Simulation summary

## Be-doped AlAs (F-43m, 6.25% of Al sites substituted, 1.4×10²¹ cm⁻³), periodic dopants in charge state q = 0, undoped lattice parameters from r2SCAN
r²SCAN results
remark: not checked against measurements
SOC-induced change in E_VBM − EF (undoped host, rigid-band approximation, same hole concentration): 0.087 eV

## GaP (F-43m) with Ge on 6.25% of the Ga sites (1.5×10²¹ cm⁻³), periodic array of neutral dopants, at the undoped r2SCAN lattice
r²SCAN results
remark: not checked against measurements
(EF − E_CBM)_SOC − (EF − E_CBM)_noSOC for the rigid-band pristine host with the same number of electrons: 0.000 eV

## Ge-doped BAs (F-43m, 3.12% of As sites substituted, 1.1×10²¹ cm⁻³), periodic dopants in charge state q = 0, undoped lattice parameters from r2SCAN
r²SCAN results
remark: not checked against measurements
SOC-induced change in E_VBM − EF (undoped host, rigid-band approximation, same hole concentration): 0.064 eV

## 2H-MoSe₂ (space group P63/mmc) with Sb replacing 2.08% of the Se atoms (6.7×10²⁰ cm⁻³), layered crystal in bulk form, ordered neutral dopants, lattice vectors from the r2SCAN+rVV10-relaxed undoped crystal
r2SCAN on r2SCAN+rVV10 geometries results
remark: not checked against measurements
SOC-induced change in E_VBM − EF (undoped host, rigid-band approximation, same hole concentration): 0.000 eV